- isolated V adatom on Cu(100): transition-state theory on RPBE with r2SCAN+rVV10's prefactor (remark: the same calculation in r2SCAN+rVV10 missed its lab check on barriers; the prefactor is assumed, and may be tenfold off) Γ_ex per path for adatom exchange with a surface atom at 25 °C 2.8 s⁻¹, Γ_ex per path for adatom exchange with a surface atom at 100 °C 750 s⁻¹, Γ_ex per path for adatom exchange with a surface atom at 250 °C 430000 s⁻¹, Γ_ex per path for adatom exchange with a surface atom at 400 °C 1.5e+07 s⁻¹